Computed values

monoclinic Ca-Pt-In compound Ca2Pt2In (C2/c, no. 15) (biaxially strained by +1% in the (100) plane) was studied in DFT (r2SCAN), where its calculated band gap Eg equals 0.00 eV. monoclinic Hf2S5Se3V2 (Pm, no. 6) was studied in rev-vdW-DF2, where its formation energy per atom equals -1.18 eV per atom. Within MACE-MPA-0 (machine-learned potential), trigonal titanium nickel silicide (TiNi2Si6) (P-3m1, no. 164) (biaxially strained by -2% in the (0001) plane) is found to have an average volume per atom of 14.1 Å³/atom. Within SG4, Ba3CaTa4Ir4 (I4mm) is found to have a formation energy per atom of -0.23 eV per atom.